DFT results

Na3LiCl3Br in No. 123
functional: DFT (r2SCAN)
density: 2.475 g/cc
average distance from each atom to its closest neighbor: 2.773 Å
unit cell dimension a: 5.632 Å
c-axis length: 5.545 Å
average distance from Li to its 6 nearest neighbors: 2.802 Å
average distance from Na to its 6 nearest neighbors: 2.802 Å